Calculated properties

Calculations on an isolated Co adatom on Al(111) under 3% biaxial compressive strain with r²SCAN+rVV10 (remark: this method missed its lab check on metal adatoms; functionals disagree on its spin; one such structure, met by chance) yield an adsorption energy vs. the gas-phase atom in the incorporated or restructured geometry of -4.756 eV.
With optB88-vdW//rev-vdW-DF2, we obtain for the decomposition of SiHCl* into SiH* and Cl* over Si/Ti-terminated TiSi2(131) in the C54 phase (lattice constants ordered a < b < c) (remark: not checked against measurements) a reaction energy at infinite separation of the adsorbed species of -0.69 eV.
Calculations on an Y–Si defect pair (YHf–SiHf) in HfSiO4 (I41/amd, #141) (charge 0, spin 1/2, about Cs symmetry, nucleus: Si with 4 O at 1.59 to 1.65 Å, 3.1 Å from the atom with the most spin) with HSE06 (remark: a lower, rearranged state exists; the isotropic part lacks core polarization) yield an isotropic part of the ²⁹Si hyperfine tensor of 1.37 MHz and an axial component b of the ²⁹Si hyperfine tensor (A∥ = a + 2b) of -0.37 MHz.
With r2SCAN, we obtain for an O atom (bonded to 1 Ga and 2 Zn; to 1 Ga and 3 Zn without the defect; 2.80 Å from the defect) at an O vacancy holding one H (charge -1; as H on metal; the missing O was bonded to 2 Ga and 1 Zn; nearest metals Zn at 1.8 Å, Ga at 1.8 Å, Ga at 2.4 Å, Ga at 3.0 Å and Ga at 3.2 Å) in gallium zinc oxide (amorphous, 2 Ga per 1 Zn) (remark: such values missed their lab check; a learned potential made the glass; it may ionize in a larger cell; metals trap two of the electrons) a nuclear quadrupole coupling constant C_Q of ¹⁷O of 4.09 MHz and an EFG asymmetry parameter η of 0.20.
With DD-r²SCAN + one-dimensional multiphonon theory with HSE06 coupling, we obtain for a vacancy–F defect pair (VIn–FO) in bixbyite In2O3 (In site surrounded by 6 O atoms averaging 2.19 Å away, m_tot(q = -1) = 1 μB, m_tot(q = -2) = 0 μB) (remark: one charge is never the lowest (negative U); the host also self-traps holes; from an extrapolated curve; other routes probably dominate; such values missed their lab check badly, and real capture can be far faster) a direct non-radiative multiphonon capture cross-section for holes at 300 K, defect initially in charge state -2 of 6.5e-17 cm².
With r²SCAN with half a core hole, we obtain for an O atom (neighbours Zn at 1.93 Å (which has 4 O), Zn at 2.01 Å (5 O), Zn at 2.04 Å (4 O), Zn at 2.08 Å (4 O)) in gallium zinc oxide (amorphous, 1 Ga per 5 Zn) (no defects, quench #4, broadening = 1 eV, energy calibrated to expt. ZnO peak) (remark: not checked against measurements; a learned potential made the glass) an O K-edge absorption cross section at the 1st of 2 peaks of 1.15 Mb and an oxygen K-edge photoabsorption cross section at peak 2 of 2 of 0.78 Mb.
With ωB97X-D3(BJ), we obtain for the gas-phase oxidative addition RhH(CO)3 + N2H4 → RhH(NH2)2(CO)3 an entropy of reaction at 298 K and 1 bar of -151.2 J/(mol K) and a ZPE correction to ΔH_rxn of 0.9 kJ mol⁻¹.
With LAK on r²SCAN geometries, we obtain for the nearest metal to an H on metal at interstitial H (charge -1) in amorphous InGaZnO4 (remark: such values missed their lab check; a learned potential made the glass; some sites aren't minima in HSE06; some sites include a lasting rearrangement of the glass; most sites probably have a lower form) a ⁷¹Ga QCC magnitude (C_Q), avg. of 18 sites where the metal is Ga of 19.4 MHz, a minimum absolute ⁷¹Ga quadrupolar coupling constant C_Q among 18 sites where that atom is Ga of 6.7 MHz, a ⁷¹Ga QCC magnitude (C_Q), max. of 18 sites where the metal is Ga of 37.0 MHz, a site-to-site variation (1σ) in the magnitude of the ⁷¹Ga nuclear quadrupole coupling constant C_Q among 18 gallium sites of 9.1 MHz and a ⁷¹Ga mean absolute C_Q over 8 sites bonded to 4 O and 1 H of 22.0 MHz.
Calculations on interstitial H near the interface of HfO2/SiO2 on Si(110) (1.2 Å into the Si from interface 1, the upper (110) face of Si against SiO2, bonded to 1 O at charge +1, bonded to 1 Si at charge -1) with HISS (remark: one site in one model; its depth differs with its charge; the same calculation in HSE06 missed its lab check) yield an effective correlation energy U_eff at charge state 0 of 0.08 eV.
Calculations on the homogeneous gas reaction in which Co(CH2CHCH2)(CO)2 oxidatively adds HI to afford CoH(CH2CHCH2)I(CO)2 with ωB97X-D3(BJ) (remark: a species has a lower, rearranged form; the path may end in a higher isomer of the product) yield a net atomic charge of Co in the product from Hirshfeld population analysis of 0.01 e.
Calculations on an Al atom (bonded to 4 O at 1.78 to 1.90 Å and 1 Mo at 3.14 Å; 2.2 Å from the defect's centre; 2.4 Å into the amorphous Al2O3 from the electrode's outer plane) at an O vacancy (1.2 Å outside the electrode's outer plane) in a stack of a-Al2O3 between two Mo(110) contacts (6.2 extra O/nm²) with r2SCAN (remark: one small model of the interface; the stack has a lower, rebuilt form) yield an Al Bader charge (ground state) of 2.41 e and an electron accumulation on the atom upon its core ionization, counted over bands within approx. 1 eV of the Fermi level of 0.07.
With PBEsol on HSE06 geometries, we obtain for a vacancy–W defect pair (VO–WHf) in ZrHfO4 (Pc, #7) (polar orthorhombic phase, Hf and Zr in alternate (001) planes, charge -1, spin 1/2, on the O site with 1 Hf and 2 Zr at a mean 2.11 Å, about C1 symmetry, nucleus: Zr with 6 O at 2.02 to 2.27 Å, 3.1 Å from the atom with the most spin) (remark: hardly checked against measurements for such a metal; this charge is never the stable one; the ground state is unsure; the isotropic part is numerically unsure by about 3 MHz; the isotropic part lacks core polarization) an a_iso(⁹¹Zr) of -1.74 MHz.